the gas-phase oxidative addition RhH(PF3)3 + H2 → RhH3(PF3)3
functional: PW6B95-D3(BJ) on a saddle from the learned potential OrbMol-v2
remark: not checked against measurements; DFT didn't confirm this saddle
TS electronic energy relative to the isolated reactants (singlet surface, step 1 of 2): -6.9 kJ/mol

gas-phase dissociative electron attachment e⁻ + AcOnBu → CH3CH2CH2CHOC(O)CH3⁻ + H, parent molecule: butyl acetate
functional: CCSD(T)//ωB97X-D3(BJ)
remark: not checked against measurements
thermochemical threshold at 0 K: 3.59 eV

uncovered (111) face of iridium, band of the torsion of CH3 bonded to N (mixed with the skeletal bend at Ir bonded to 9 Ir and N; skeletal bend at N bonded to two C and two Ir; one mode per cell) at the reacting site after the step SiMe3* → SiMe2* + Me* (earlier: SiMe3(NMe2) dissociates at its bond to NMe2), simulation cell of 1.0 nm²
functional: r²SCAN+rVV10
remark: the product may have lower forms
contrib. of named motion to band: 26 %

amorphous SiO2 with 4.1 OH/nm², band of the antisymmetric deformation of CH3 bonded to C (3 modes per cell) at the reacting site before the step O-H* + (O)2Hf(NEtMe)2* → (O)3Hf(NEtMe)* + HNEtMe (earlier: Hf(NEtMe)4 binds at O-H and loses NEtMe as HNEtMe, then the grafted group loses NEtMe as HNEtMe to another O-H), simulation cell of 1.5 nm²
functional: r²SCAN+rVV10
remark: one small patch, and a learned potential made the glass
contrib. of named motion to band: 71 %

hydroxyl-covered (0001) face of alpha-Al2O3 bearing 15.3 bridged OH groups per square nanometre, C atom (in a molecule with no bond to the surface; bonded to 2 H, N and C; one of 4 alike) of intact adsorbed Hf(NEtMe)4, surface concentration Γ = 0.73 nm⁻²
functional: HSE06 ΔSCF on r²SCAN+rVV10 geometries
remark: not checked against measurements
carbon 1s core-electron binding energy shift (ΔCEBE) from C bonded to 2 H, N and C in gaseous tetrakis(ethylmethylamino)hafnium: -0.73 eV

rutile GeO2, Cd_Ge center, most stable geometry for each charge state
functional: r²SCAN
remark: not checked against measurements
min eig(Pij), elastic dipole tensor, q = -2, EF − E_VBM = 0 (positive for expansion): 16.3 eV
intermediate principal value of the elastic dipole tensor (positive = expansive) for charge state -2, Fermi level at the VBM: 30.1 eV
largest principal value of the elastic dipole tensor in charge state -2 with the Fermi level at the VBM (positive for lattice expansion): 30.5 eV

a-In–Ga–Zn–O with cation ratio In:Ga:Zn = 1:4:1, Ga atom (bonded to 4 O; 2.80 Å from the defect) at an O vacancy (charge 0; the missing O was bonded to 1 In, 2 Ga and 1 Zn; nearest metals Ga at 1.5 Å, Zn at 1.8 Å, In at 2.3 Å, Ga at 2.8 Å and Zn at 3.1 Å)
functional: r²SCAN
remark: not checked against measurements; a learned potential made the glass; with the core hole its sign may differ
initial-state Ga 1s core-level binding energy shift relative to the Ga average in the defect-free film: 0.42 eV
Ga 1s binding energy shift without final-state effects, relative to the same atom in the absence of the defect: 0.23 eV

SiCl4* → SiCl3* + Cl* on the Si-terminated Mo3Si(110) surface with 3.0 CO/nm² preadsorbed, A = 1.35 nm²
functional: rev-vdW-DF2
remark: this method missed its lab check on clean surfaces' barriers; any barrier to entering the layer is left out; DFT didn't follow the whole path
saddle-point energy with respect to the gaseous reactant: -0.14 eV

gas-phase reaction between SiH2Cl2 and GeH2 yielding the insertion product GeH2ClSiH2Cl
functional: ωB97M-V//ωB97X-D3(BJ)
heat of reaction ΔH at 298 K: -136.5 kJ/mol
Gibbs free energy change for the reaction at 100 °C and 1 bar: -80.9 kJ/mol
Gibbs free energy change for the reaction at 200 °C and 1 bar: -65.4 kJ/mol
Gibbs free energy change for the reaction at 300 °C and 1 bar: -49.9 kJ/mol
Gibbs free energy change for the reaction at 400 °C and 1 bar: -34.5 kJ/mol

amorphous InGaZnO4 of low density (5.24 g/cm³), Zn atom (bonded to 3 O; to 4 O without the defect; 2.53 Å from the defect) at an O vacancy with one H 3.7 Å away (charge -1; as H on metal; the missing O was bonded to 1 In and 2 Zn; the metals nearest to the vacant site are In at 1.7 Å, Zn at 1.8 Å, Zn at 1.9 Å, Zn at 2.5 Å and Zn at 3.2 Å)
functional: r²SCAN
remark: such values missed their lab check; a learned potential made the glass; metals trap two of the electrons, and in HSE06 such forms are almost never as stable as charge +1
⁶⁷Zn NQCC (C_Q): 50.2 MHz
EFG asymmetry parameter η: 0.53

Si-doped BAs (F-43m, 3.12% of As sites substituted, 1.1×10²¹ cm⁻³), neutral dopants on a regular lattice, r2SCAN cell of the dopant-free crystal, SOC off
functional: TASK on r²SCAN geometries
remark: not checked against measurements
ratio of free-hole concentration to dopant concentration: 1

bare MgO(100) surface, Cl atom (in Cl3Si; bonded to Si, and to Mg of the surface; Cl-Si 2.19 Å, Cl-surface Mg 2.67 Å; one of 2 alike) of the adsorbed product of the step Si2Cl6 → SiCl3* + SiCl3* (SiCl3 = trichlorosilyl), surface concentration Γ = 0.71 nm⁻²
functional: HSE06 ΔSCF on r²SCAN+rVV10 geometries
remark: its lab check passed, but had no case like this; the product may have lower forms
EB(Cl 2p3/2) (adsorbate-free surface E_vac = 0, calibrated to one experimental line): 203.17 eV

MoO2* → MoO* + O* on Mo(110) precovered with 7.1 C/nm², A = 1.12 nm²
functional: harmonic transition-state theory on rev-vdW-DF2
remark: this method missed its lab check on clean surfaces' barriers; the surface itself rearranges; the layer has a lower arrangement that the search missed; the search may have missed a lower arrangement of the layer; may include a further rebuilding of the surface
log10(kf/s⁻¹) at 200 °C: -1.0
log10(kf/s⁻¹) at 300 °C: 1.5
log10(kf/s⁻¹) at 400 °C: 3.2

aqueous-phase scission of the Si-O linkage by HF2⁻ in the Si(CH3)F2-OSiH3 cluster representing an organosilicate low-κ dielectric, 3 additional explicit water molecules, 1 M etchant, associative mechanism
functional: ωB97M-V/SMD//B3LYP-D4
remark: this method missed its lab check; the vibrations don't confirm a saddle
electronic energy of the second saddle point (H transfer) relative to the separated-reactant asymptote: -22.3 kJ/mol
TS3 electronic energy (Si-O bond breaks, vs. free reactants): -14.4 kJ/mol

a-SiOCN containing 11 at.% H (Si40O40N18C10H14 cell), reaction Si-N + CH3OH → Si-OCH3 + H-N of one molecule with one Si-N bond, for cleavage of one typical 1.78 Å bond between the Si under attack (bound to 1 O, 2 N, 1 C) and the departing N (bound to 3 Si, at 109° and 126° to that bond)
functional: r²SCAN+rVV10
remark: this method missed its lab check on reaction energies; the glass is a bond-switching model; the attacked bond doesn't fully break
product-state energy with the free molecule plus empty glass as the zero of energy (negative = more stable): 1.53 eV

2L GaSe (parallel, AbbA BccB → AbbA CaaC midpoint), in-plane lattice strained +4% along both axes, site letters run upward, cations lowercase and anions uppercase
functional: rev-vdW-DF2 in Quantum ESPRESSO on VASP's geometries
remark: not checked against measurements; sensitive to the choice of valence shells
sliding energy measured from the AbbA BccB registry: 16.51 meV per unit cell

cleavage of the Si–Sb bond between SiF3 and SbH2 by HF2⁻ (aq), cluster model of antimony-doped Si, 3 additional explicit water molecules, 1 M etchant, associative mechanism
functional: PBE0-D3(BJ)/SMD//B3LYP-D4
remark: this method missed its lab check
Gibbs free energy of the reactant complex relative to the separated reactants at 25 °C: 32.9 kJ/mol
free energy of the Si–F bond-forming transition state TS1 relative to the isolated reactants at 25 °C: 34.3 kJ/mol
Gibbs free energy of the first intermediate (adduct) relative to the separated reactants at 25 °C: -5.4 kJ/mol
Gibbs free energy of TS2 (Si–F bond formation with H transfer) relative to the separated reactants at 25 °C: 21.7 kJ/mol
relative Gibbs energy of the adduct INT2 (25 °C, separated reactants as zero): 1.0 kJ/mol
Gibbs energy at 25 °C of the third reaction intermediate (bond broken, new group bonded to the center) minus that of the separated reactants: -5.1 kJ/mol

α-AlF3, (11-20) surface, reaction AlBr* + F* + SiBr4(g) → AlBr2* + SiFBr3(g) at a top Al atom (originally bonded to 5 F), cell area 1.39 nm²
functional: rev-vdW-DF2//r²SCAN+rVV10
remark: not checked against measurements; a state may be metastable
ΔE of ligand uptake: 0.33 eV

aqueous-phase reaction between HCl and ZrF3(OSi(OH)3) producing Si(OH)4 and ZrF3Cl, undissociated solutes at 1 mol L⁻¹ in pure water, no explicit solvent molecules
functional: PBE0-D3(BJ)/SMD//B3LYP-D4
remark: checked against only a few measurements
reaction Gibbs energy ΔrG at 25 °C: -13.6 kJ/mol

wurtzite GaN in P63mc, #186, Mg_Ga–Ca_Ga pair, charge -1, spin 1/2, about Cs symmetry, nucleus: Ga with 4 N at 1.90 to 1.97 Å, 3.43 Å from the atom with the most spin, mean of 2 alike
functional: PBEsol on HSE06 geometries
CQ(⁶⁹Ga): -12.0 MHz
net unpaired spin inside the atomic Voronoi polyhedron: -0.001 electrons

GaMe3 adsorbed on bare Si(111), with adatoms and rest atoms (2×2), coverage 0.65 per nm², reacted: split into GaC2H6 (on Si) and CH3 (on Si), 1 Ga-C bond opened
functional: ωB97M-V//r²SCAN+rVV10
remark: the same calculation in r2SCAN+rVV10 missed its lab check; other products may be lower
adsorption energy of the reacted state relative to the gas-phase molecule (negative if exothermic): -2.75 eV

surface reaction Al(C2H5)2Cl_ads → Al(C2H5)Cl_ads + C2H5_ads on Ni2Al3(10-11), Al termination
functional: harmonic transition-state theory on r²SCAN+rVV10//rev-vdW-DF2
remark: the same calculation in rev-vdW-DF2 missed its lab check on barriers
log10(kf/s⁻¹) at 200 °C: 10.0
log10(kf/s⁻¹) at 300 °C: 10.3
log10(kf/s⁻¹) at 400 °C: 10.6
log10 of the reverse rate constant in s⁻¹ at 300 °C, per site at unit coverages: 6.7
reactive sticking coefficient at 300 °C (log10): 0.0

gas-phase protolysis Ni(CH2CHCH2)Cp + CH3CH2OH → Ni(CH3CH2O)Cp + CH3CHCH2
functional: r²SCAN-D4//ωB97X-D3(BJ)
remark: the same calculation in ωB97M-V missed its lab check on activation energies
Δ‡H at 298 K (triplet PES, referenced to separated reactants): 69.9 kJ/mol

HfZrO4 in Pc, #7, W_Hf–Al_Zr pair, polar orthorhombic phase, Hf and Zr in alternate (001) planes, charge -1, spin 1, about C1 symmetry, nucleus: Hf with 7 O at 2.05 to 2.25 Å, 3.53 Å from the atom with the most spin
functional: DD-PBE0 on HSE06 geometries
remark: hardly checked against measurements for such a metal; the isotropic part lacks core polarization
isotropic hyperfine coupling constant of ¹⁷⁷Hf: 4.80 MHz
¹⁷⁷Hf anisotropic hyperfine parameter b (A∥ = a + 2b): 0.31 MHz

monoclinic HfO2 in P21/c, #14, W_Hf–Si_Hf pair, charge +1, C1 symmetry, local vibrational mode: the highest of 2, mainly a stretch of O-Si
functional: RPBE at r²SCAN's lattice
remark: its lab check passed, but had no case like this
harmonic frequency: 934 cm^-1

Cu in Fm-3m, #225, cleavage through a sheet of Bi on Cu sites in the (111) plane, Bi coverage 2.01 atoms nm⁻² or 1 per 9 primitive 1×1 cells, no net cell charge, cleavage through a 2.06 Å interlayer gap
functional: r²SCAN+rVV10 on r²SCAN geometries
remark: not checked against measurements
change in work of separation per Bi solute atom vs. the undoped crystal, without surface relaxation: -1.85 eV
ideal cleavage strength (rigid separation, estimated at the opening where the r2SCAN stress peaks): 20.0 GPa
relative change in peak traction compared with the pure crystal, estimated at the r2SCAN peak opening: -16.9 %

oxidative addition Pt(CH3)2(CO)(g) + HBr(g) → PtH(CH3)2Br(CO)(g)
functional: ωB97M-V//ωB97X-D3(BJ)
Eckart transmission coefficient for the highest-energy transition state at 100 °C: 1
Eckart transmission coefficient for the highest-energy transition state at 200 °C: 1
Eckart transmission coefficient for the highest-energy transition state at 300 °C: 1
Eckart transmission coefficient for the highest-energy transition state at 400 °C: 1

bromine-doped CdTe (F-43m) with a dopant concentration of 9.0×10²⁰ atoms/cm³ (6.25% of the tellurium replaced), periodic doping, neutral charge state, lattice vectors held at pristine r2SCAN+rVV10 values, SOC off
functional: LAK on r²SCAN geometries
remark: not checked against measurements
change in VBM energy due to doping, with the host atom cores as reference: -0.109 eV
retained spectral weight at the valence band maximum (VBM): 92 %
Br contribution to the valence band maximum: 0.9 %
CBM shift upon doping, with host-core alignment: -0.205 eV
spectral weight retained by the conduction band edge: 96 %
CBM weight on Br: 2.0 %

the reaction H2O* → OH* + H* on Si/Ti-terminated Ti5Si3(0001)
functional: harmonic transition-state theory on r²SCAN+rVV10//rev-vdW-DF2
remark: the same calculation in rev-vdW-DF2 missed its lab check on barriers; run without spin, with rev-vdW-DF2's change with spin added; the program warned about an electronic state
log10(kf/s⁻¹) at 200 °C: 10.3
log10(kf/s⁻¹) at 300 °C: 10.7
log10(kf/s⁻¹) at 400 °C: 10.9
log10 of the reverse rate constant in s⁻¹ at 300 °C, per site at unit coverages: -14.6
reactive sticking coefficient at 300 °C (log10): 0.0

a-In–Ga–Zn–O with cation ratio In:Ga:Zn = 2:1:2, In atom (bonded to 5 O and 1 H; to 6 O without the defect; 2.22 Å from the defect) at an O vacancy holding two H (charge 0; as two H on metals; the missing O was bonded to 3 In and 1 Zn; nearest metals In at 2.0 Å, Zn at 2.1 Å, In at 2.2 Å, In at 2.3 Å and Zn at 3.6 Å)
functional: LAK on r²SCAN geometries
remark: such values missed their lab check, which had only other elements; a learned potential made the glass
indium-115 quadrupolar coupling C_Q: 188 MHz

Ti2CN in I41/amd, O migration by the interstitial mechanism, at rest O takes a site of N and pushes that atom out, at the highest saddle for diffusion in three dimensions, O next to 2 C and 4 Ti and 1 N
functional: r²SCAN
partial charge on oxygen from Bader analysis: -1.07 e
Bader atomic volume of oxygen: 7.2 Å³

zinc blende GaAs, Au_i center, +1 charge state, excluding phonon scattering by free carriers
functional: PBEsol (partly with r²SCAN force constants) + T-matrix and Boltzmann transport
remark: the same calculation in r2SCAN missed its lab check on dopants that give free carriers; the defect's scattering is probably a little low; rough, as an atom is too loosely held to be harmonic
n_defect for a 10% reduction in κL at room temperature: 2.7e+18 per cm³
n_defect for a 50% reduction in κL at room temperature: 5.4e+19 per cm³